Simulation summary

1. 3-fold coordinated vacancy in 5.4-nm-thick HfO2 on 3.3-nm-thick SiO2: VASP (HSE06 single points, Freysoldt) binding energy Eb 0.000 eV, memory window 4.78 V, log10 of the retention time in seconds 7.62, log10 erase time (s) 0.166